First-principles data

| Compound | Functional | Remark | Result |
|---|---|---|---|
| single adsorbed silver atom on (111)-oriented iridium strained 1.5% in biaxial tension | transition-state theory on r2SCAN+rVV10 | not checked against measurements; the program warned about an electronic state | surface-diffusion hop rate per path, lowest-barrier direction, 25 °C 1.3e+10 s⁻¹; surface-diffusion hop rate per path, lowest-barrier direction, 100 °C 3.3e+10 s⁻¹ |
| single lead adatom supported on monolayer ZrS2 in the 1T phase | transition-state theory on PBEsol with r2SCAN+rVV10's prefactor | the same calculation in r2SCAN+rVV10 missed its lab check on barriers | surface-diffusion hop rate per path, lowest-barrier direction, 25 °C 150000 s⁻¹; surface-diffusion hop rate per path, lowest-barrier direction, 100 °C 3.9e+06 s⁻¹; surface-diffusion hop rate per path, lowest-barrier direction, 250 °C 1.6e+08 s⁻¹; surface-diffusion hop rate per path, lowest-barrier direction, 400 °C 1.3e+09 s⁻¹ |
| single adsorbed tantalum atom on (111)-oriented rhodium strained 3% in biaxial tension | transition-state theory on RPBE with PBEsol's prefactor | not checked against measurements | surface-diffusion hop rate per path, lowest-barrier direction, 25 °C 1e+06 s⁻¹; surface-diffusion hop rate per path, lowest-barrier direction, 100 °C 1.9e+07 s⁻¹; surface-diffusion hop rate per path, lowest-barrier direction, 250 °C 5.5e+08 s⁻¹; surface-diffusion hop rate per path, lowest-barrier direction, 400 °C 3.5e+09 s⁻¹ |
| isolated Ru adatom on Cu(111) whose top layer contains Cr at a fraction of 1/4 | transition-state theory on RPBE with PBEsol's prefactor | not checked against measurements; the program warned about an electronic state; functionals disagree on its spin; the added element's arrangement is assumed | surface-diffusion hop rate per path, lowest-barrier direction, 25 °C 43 s⁻¹; surface-diffusion hop rate per path, lowest-barrier direction, 100 °C 5800 s⁻¹; surface-diffusion hop rate per path, lowest-barrier direction, 250 °C 1.6e+06 s⁻¹; surface-diffusion hop rate per path, lowest-barrier direction, 400 °C 3.4e+07 s⁻¹ |
| a single Mg adatom on bare TiN(100) | transition-state theory on RPBE with r2SCAN+rVV10's prefactor | the same calculation in r2SCAN+rVV10 missed its lab check on barriers; the program warned about an electronic state; only a scale, as the barrier is under 3 kT | surface-diffusion hop rate per path, lowest-barrier direction, 400 °C 6.9e+11 s⁻¹ |
| a single Zn adatom on Ru(0001) | transition-state theory on PBEsol with r2SCAN+rVV10's prefactor | the same calculation in r2SCAN+rVV10 missed its lab check on barriers | surface-diffusion hop rate per path, lowest-barrier direction, 25 °C 4e+10 s⁻¹; surface-diffusion hop rate per path, lowest-barrier direction, 100 °C 8.6e+10 s⁻¹ |
| isolated Mo adatom on Al(111) whose top layer contains W at a fraction of 1/4 | transition-state theory on RPBE with r2SCAN+rVV10's prefactor | not checked against measurements; the adatom is partly embedded, or the surface buckles under it; the added element's arrangement is assumed | surface-diffusion hop rate per path, lowest-barrier direction, 25 °C 1.1e-24 s⁻¹; surface-diffusion hop rate per path, lowest-barrier direction, 100 °C 3e-17 s⁻¹; surface-diffusion hop rate per path, lowest-barrier direction, 250 °C 8.8e-09 s⁻¹; surface-diffusion hop rate per path, lowest-barrier direction, 400 °C 0.00044 s⁻¹ |
| Cr monomer on monolayer WS2 | transition-state theory on PBEsol with r2SCAN+rVV10's prefactor | the same calculation in r2SCAN+rVV10 missed its lab check on barriers; a closer site of lower spin may have been missed | surface-diffusion hop rate per path, lowest-barrier direction, 25 °C 6.1e+07 s⁻¹; surface-diffusion hop rate per path, lowest-barrier direction, 100 °C 5.7e+08 s⁻¹; surface-diffusion hop rate per path, lowest-barrier direction, 250 °C 7.2e+09 s⁻¹; surface-diffusion hop rate per path, lowest-barrier direction, 400 °C 3e+10 s⁻¹ |
| lone Cr adatom on Cl/Si(111) with every first-layer Si atom bearing one Cl | transition-state theory on rev-vdW-DF2 with r2SCAN+rVV10's prefactor | the same calculation in r2SCAN+rVV10 missed its lab check on barriers; the adatom is metastable, as it's lower once it enters or rearranges the surface; only a scale, as the barrier is under 3 kT | surface-diffusion hop rate per path, lowest-barrier direction, 250 °C 3.6e+11 s⁻¹; surface-diffusion hop rate per path, lowest-barrier direction, 400 °C 6.2e+11 s⁻¹ |
| a single W adatom on two layers of pseudomorphic Nb on Mo(110) | transition-state theory on r2SCAN+rVV10 | not checked against measurements; the added element's arrangement is assumed | surface-diffusion hop rate per path, lowest-barrier direction, 25 °C 340000 s⁻¹; surface-diffusion hop rate per path, lowest-barrier direction, 100 °C 7.3e+06 s⁻¹; surface-diffusion hop rate per path, lowest-barrier direction, 250 °C 2.4e+08 s⁻¹; surface-diffusion hop rate per path, lowest-barrier direction, 400 °C 1.7e+09 s⁻¹ |
| single Ti adatom on Ti(0001) at +1.5% biaxial strain | transition-state theory on PBEsol | not checked against measurements | surface-diffusion hop rate per path, lowest-barrier direction, 25 °C 3.2e+10 s⁻¹ |
| Pd monomer on Au(100) | transition-state theory on PBEsol with r2SCAN+rVV10's prefactor | the same calculation in r2SCAN+rVV10 missed its lab check on barriers | surface-diffusion hop rate per path, lowest-barrier direction, 25 °C 3.5e-05 s⁻¹; surface-diffusion hop rate per path, lowest-barrier direction, 100 °C 0.088 s⁻¹; surface-diffusion hop rate per path, lowest-barrier direction, 250 °C 680 s⁻¹; surface-diffusion hop rate per path, lowest-barrier direction, 400 °C 96000 s⁻¹ |